Computed values

With r2SCAN, we obtain for the Zr2Nb2Pd (101) surface in I4/mmm, #139 (thickness t = 13.1 Å) a mean distance to the nearest neighbour of 2.792 Å, a distance between the film's outermost nuclei of 12.14 Å and a shortest distance between two atoms of 2.688 Å.
With r2SCAN, we obtain for the NiCo2Ge2 (11-20) surface in P-6m2, #187 (thickness t = 5.8 Å) (remark: not the ground state) a mean distance to the nearest neighbour of 2.369 Å, a distance between the film's outermost nuclei of 4.268 Å and a shortest distance between two atoms of 2.313 Å.